With DFT-PBEsol, we obtain for a film with its surfaces parallel to the (110) planes of MoTiC (~8 Å thick, outermost Ti replaced by V) an E_vac − EF of 3.94 eV. Calculations on the (100) surface plane of tetragonal AlGaBa [P4/nmm, #129] (t_film = 11.1 Å) with SCAN+rVV10 yield an E_vac − EF of 2.78 eV. Calculations on the (110) surface plane of cubic PdPtZrSc [F-43m, #216] (t_film = 7.0 Å) with DFT-r2SCAN yield an E_vac − EF of 3.63 eV. With DFT (LDA), we obtain for the (001) surface plane of orthorhombic GaTi₂ [Cmcm, #63] (t_film = 9.1 Å) an E_vac − EF of 4.40 eV. Calculations on the (110) surface plane of tetragonal Ga₂Ca₄N [I4₁/amd, #141] (t_film = 8.4 Å) with DFT-HSE06 yield an E_vac − EF of 2.62 eV. With DFT-HSE06, we obtain for the (100) surface of V5Al3 [I-4m2] (7.4 Å film) an E_vac − EF of 4.49 eV. Calculations on the (100) surface plane of tetragonal Nb₂TaGe₂ [P4/mbm, #127] (t_film = 10.2 Å) with r2SCAN+SOC yield an E_vac − EF of 4.29 eV. Calculations on the (001) surface plane of orthorhombic Ru₅Y₆Mg [Immm, #71] (t_film = 21.6 Å) with mBEEF yield an E_vac − EF of 3.47 eV.